With r2SCAN on HSE06 geometries, we obtain for Au on Al's site in α-Al2O3 [R-3c] (charge +1, spin 1/2, about C1 symmetry, nucleus: O with 3 Al at 1.86 to 2.00 Å and 1 Au at 1.97 Å, 1.97 Å from the atom with the most spin) (remark: in a test radical the isotropic part was over 25% off the all-electron value) an a_iso(¹⁷O) of -12.5 MHz and a ¹⁷O anisotropic HFCC A_aniso (A∥ = A_iso + 2A_aniso) of -4.90 MHz.

With r2SCAN on HSE06 geometries, we obtain for Al on Zr's site next to Ta on Hf's site in HfZrO4 [Pc] (polar orthorhombic phase, Hf and Zr in alternate (001) planes, charge -1, spin 1/2, about C1 symmetry, nucleus: O with 2 Zr at 2.10 to 2.22 Å, 1 Ta at 2.16 Å and 1 Hf at 2.25 Å, 2.16 Å from the atom with the most spin) (remark: in a test radical the isotropic part was over 25% off the all-electron value) an a_iso(¹⁷O) of -3.71 MHz and a ¹⁷O anisotropic HFCC A_aniso (A∥ = A_iso + 2A_aniso) of -4.37 MHz.